Formula	Space group	Functional	Bulk modulus [GPa]
Ta6W	R-3	DFT-PBEsol	221